Formula, Symmetry, Functional, Result
GaIrSe3, P-3m1, r²SCAN+rVV10, thermal-conductivity-weighted median phonon mean free path at 300 K from r2SCAN BTE calculations 94.3 nm; r2SCAN BTE 4ph share of heat-carrying phonon scattering at T = 300 K 6.0 %
orthorhombic gadolinium lutetium oxide GdLuO3, Ibca, r2SCAN, thermal-conductivity-weighted median phonon mean free path at 300 K from r2SCAN BTE calculations 128.4 nm; r2SCAN BTE 4ph share of heat-carrying phonon scattering at T = 300 K 2.7 %
CdO, Fm-3m, r2SCAN, thermal-conductivity-weighted median phonon mean free path at 300 K from r2SCAN BTE calculations 60.2 nm; r2SCAN BTE 4ph share of heat-carrying phonon scattering at T = 300 K 22.1 %; r2SCAN isotope effect P = (κ_pure − κ_nat)/κ_nat on the lattice thermal conductivity at 300 K 1.7 %
ZrNiGe, P-62m, r2SCAN, thermal-conductivity-weighted median phonon mean free path at 300 K from r2SCAN BTE calculations 15.1 nm; r2SCAN BTE 4ph share of heat-carrying phonon scattering at T = 300 K 7.0 %; r2SCAN isotope effect P = (κ_pure − κ_nat)/κ_nat on the lattice thermal conductivity at 300 K 4.2 %
tetragonal Li3B5O8(OH)2, P41212, r2SCAN, thermal-conductivity-weighted median phonon mean free path at 300 K from r2SCAN BTE calculations 25.4 nm; r2SCAN BTE 4ph share of heat-carrying phonon scattering at T = 300 K 16.0 %
orthorhombic gadolinium yttrium oxide Gd5Y3O12, I212121, r2SCAN, thermal-conductivity-weighted median phonon mean free path at 300 K from r2SCAN BTE calculations 141.9 nm; r2SCAN BTE 4ph share of heat-carrying phonon scattering at T = 300 K 2.1 %
LaCrOS2, Pnma, r2SCAN, thermal-conductivity-weighted median phonon mean free path at 300 K from r2SCAN BTE calculations 38.4 nm; r2SCAN BTE 4ph share of heat-carrying phonon scattering at T = 300 K 4.0 %
monoclinic Gd2O3, -, r2SCAN, thermal-conductivity-weighted median phonon mean free path at 300 K from r2SCAN BTE calculations 18.7 nm; r2SCAN BTE 4ph share of heat-carrying phonon scattering at T = 300 K 16.7 %
FePS3, C2/m, r²SCAN+rVV10, thermal-conductivity-weighted median phonon mean free path at 300 K from r2SCAN BTE calculations 38.8 nm; r2SCAN BTE 4ph share of heat-carrying phonon scattering at T = 300 K 10.2 %
orthorhombic thorium arsenide Th3As4, Pnma, r2SCAN, thermal-conductivity-weighted median phonon mean free path at 300 K from r2SCAN BTE calculations 21.5 nm; r2SCAN BTE 4ph share of heat-carrying phonon scattering at T = 300 K 9.0 %
hexagonal MoB2S4, P-6m2, r²SCAN+rVV10, "thermal-conductivity-weighted median phonon mean free path at 300 K from r2SCAN BTE calculations 192.1 nm; lattice contribution to the thermal conductivity at 300 K (directional average, single isotope per element, r2SCAN + BTE) 102.99 W/(m·K); r2SCAN BTE 4ph share of heat-carrying phonon scattering at T = 300 K 2.0 %"
rhombohedral nickel platinum oxide NiPtO3, R-3, r2SCAN, thermal-conductivity-weighted median phonon mean free path at 300 K from r2SCAN BTE calculations 132.3 nm; r2SCAN BTE 4ph share of heat-carrying phonon scattering at T = 300 K 4.4 %
trigonal manganese gallium sulfide Mn2Ga2S5, P-3m1, r²SCAN+rVV10, thermal-conductivity-weighted median phonon mean free path at 300 K from r2SCAN BTE calculations 32.6 nm; r2SCAN BTE 4ph share of heat-carrying phonon scattering at T = 300 K 10.7 %
tetragonal magnesium cobalt oxide MgCo2O4, P4122, r2SCAN, thermal-conductivity-weighted median phonon mean free path at 300 K from r2SCAN BTE calculations 150.3 nm; r2SCAN BTE 4ph share of heat-carrying phonon scattering at T = 300 K 3.2 %; lattice heat conductivity over linear thermal expansivity (λ_lat/α) at 300 K with the r2SCAN functional 5.42 MW/m
trigonal rubidium tin antimonide RbSn3Sb3, P3m1, r²SCAN+rVV10, thermal-conductivity-weighted median phonon mean free path at 300 K from r2SCAN BTE calculations 10.1 nm; r2SCAN BTE 4ph share of heat-carrying phonon scattering at T = 300 K 15.8 %
trigonal LiZr2RhIrCuSn2, P3m1, r²SCAN+rVV10, thermal-conductivity-weighted median phonon mean free path at 300 K from r2SCAN BTE calculations 22.2 nm; r2SCAN BTE 4ph share of heat-carrying phonon scattering at T = 300 K 6.5 %